Computed values

[ωB97M-V/C-PCM//B3LYP-D4] aq. Br2 oxidation of Zn(OH)(H2O)2-TeH (Zn-Te bond, ZnTe cluster model), 3 extra explicit H2O, [etchant] = 1 M, multistep oxidation pathway (remark: this method missed its lab check; a structure keeps a stray imaginary mode; includes the metal's uptake of water; the metal may hold too few waters): product-complex free energy at 25 °C, referenced to the free reactants = -205.9 kJ mol⁻¹